Calculated properties

## high tridymite (SiO2), +2.4% [11-20] uniaxial strain
r2SCAN results
electron effective mass m*: 0.60 m0
observed: SiO2 (amorphous): electron mass 0.5 m_e (film, tunnelling effective mass, thermally grown thin oxide, Fowler-Nordheim tunnelling)